Calculations on monoclinic CsTi2P3O10F4 [P2/c, monoclinic] with r2SCAN shifted to the HSE06 gap yield a refractive index n for 589 nm light polarised nearly normal to the b–c plane of 1.63, a refractive index along the b axis at 589 nm of 1.68 and a refractive index at 589 nm at 10° to the c axis of 1.69. With DFT-r2SCAN, we obtain for orthorhombic NaMg2Se2O7H [Pnma, orthorhombic] a K_0 of 56 GPa. With DFT-r2SCAN, we obtain for orthorhombic AuPd4Mn [Cmmm, orthorhombic] a volume per atom of 15.3 Å^3/atom. With DFT-r2SCAN, we obtain for cubic Sn4Ir4Ba3 [I-43m, cubic] a per-atom electron population of the occupied Ba(5p) states of 5.9, an occupied Ba 5p band center relative to the Fermi level of -13.60 eV, a per-atom electron population of the occupied Ir(5d) states of 8.2, an occupied Ir 5d band center relative to the Fermi level of -2.48 eV, a per-atom electron population of the occupied Sn(5s) states of 1.6 and an occupied Sn 5s band center relative to the Fermi level of -7.57 eV. With r2SCAN+U, we obtain for V4OF11 [P1] a per-atom electron population of the occupied V(3d) states of 2.9, a mean energy of the filled vanadium 3d states measured from the valence band edge of -2.87 eV, a per-atom electron population of the occupied O(2p) states of 4.6, a mean energy of the filled oxygen 2p states measured from the valence band edge of -4.00 eV, a per-atom electron population of the occupied F(2p) states of 5.6 and a mean energy of the filled fluorine 2p states measured from the valence band edge of -5.06 eV. With DFT-r2SCAN, we obtain for cubic ZnRu2Mo [Fm-3m, cubic] a formation energy of -0.11 eV per atom. Calculations on rhombohedral Os3Ba2RbO12 [R-3m, rhombohedral] with DFT-HSE06 yield a max. abs. magnetic moment per Os atom (within atomic spheres) of 0.13 μB. Calculations on hexagonal Sn2Ga3RhLa3 [P-62m, hexagonal] with DFT-r2SCAN yield an imaginary part of the interband dielectric function at 0.5 eV of 20, an imaginary part of the interband dielectric function at 0.75 eV of 24, an imaginary part of the interband dielectric function at 1 eV of 26, an imaginary part of the interband dielectric function at 1.25 eV of 25, an imaginary part of the interband dielectric function at 1.5 eV of 27 and an imaginary part of the interband dielectric function at 2 eV of 23.